Calculated properties

At the r²SCAN level, CsKH2S2 (space group Pm) shows a theoretical density of 2.377 g/cm^3, an average nearest-neighbor distance of 1.920 angstrom, a mean K–neighbor distance (3 nearest neighbors) of 3.096 angstrom and a mean Cs–neighbor distance (3 nearest neighbors) of 3.060 angstrom.
At the PBEsol level, magnesium boron nitride (space group P4/mmm) (under biaxial strain of -3% in the (001) plane) (remark: doubtful: two programs disagree under PBEsol) shows a κL,c(300 K) of 15.54 W/m·K.
According to r²SCAN, Pb2AlNbO6 (space group P4/mmm) has a lattice parameter a of 3.954 angstrom, a lattice parameter c of 7.824 angstrom, a theoretical density of 8.559 g/cm^3 and an average nearest-neighbor distance of 2.087 angstrom.
At the r²SCAN+D3(BJ) level, ScIn3S6 (space group R3) (remark: doubtful: it includes the strain energy of another functional's geometry) shows a formation energy per atom of -1.19 eV atom⁻¹.
According to r²SCAN+D4, CsMgAuSe2 (space group Cmme) has a computed Eg of 2.63 eV.
At the HSE03 level, V2Pd5Pt (space group I4/mmm) (remark: not the ground state) shows a net spin moment of 0.41 μB per atom.
According to MACE-MPA-0 (machine-learned potential), MgYCuAs2 (space group Cm) has a maximum zone-centre phonon frequency ω_max of the modelled cell of 290.5 cm^-1.
At the PBEsol level, Ba2HfZrO6 (space group P4/mmm) (-2.4% biaxial strain in the (001) plane, other dimensions held) shows a strain energy Es of 24.30 meV atom⁻¹ and an average in-plane stress (tensile positive) of -11.63 GPa.
At the PET-OMAD-S (machine-learned potential) level, CsBeSb (space group P-6m2) shows a volume of 30.7 Å^3/atom.
At the AM05 level, CdB2GeO6 (space group R-3) shows a mean high-frequency relative permittivity of 3.627, a directionally averaged long-wavelength refractive index of 1.904, a signed birefringence (nε − nω) of -0.133 and a softest optical mode frequency at q = 0 (negative if unstable) of 140.6 cm^-1.
According to PBEsol, Ti2As3S (space group P4mm) has a product of resistivity and electron mean free path along the c direction of 112.9 10⁻¹⁶ Ω m², a Poisson's ratio from the Hill-averaged bulk and shear moduli of 0.296, a polycrystalline P-wave velocity of 5.769 km/s, a shear sound speed (polycrystalline) of 3.106 km/s and a Debye temperature ΘD from the average sound velocity of 407.4 K.
At the MACE-MPA-0+D3(BJ) (machine-learned potential) level, Cd4BeTe5 (space group R3m) shows a volume of 32.3 Å^3/atom.
At the HSE06 level, Fe2AlV (space group Cmmm) shows a computed Eg of 0.00 eV.
At the PBEsol level, MgZr3Zn2NiAl2 (space group Amm2) shows a formation energy per atom of -0.44 eV atom⁻¹.
According to rev-vdW-DF2, In4AlGaAs4Sb2 (space group P1) (remark: doubtful: it includes the strain energy of another functional's geometry) has a formation energy per atom of -0.18 eV atom⁻¹.
According to r²SCAN+D3(BJ)-ATM, Ba3HfTi2O9 (space group P-3m1) has a mean high-frequency relative permittivity of 5.342, a directionally averaged long-wavelength refractive index of 2.311 and a signed birefringence (nε − nω) of -0.007.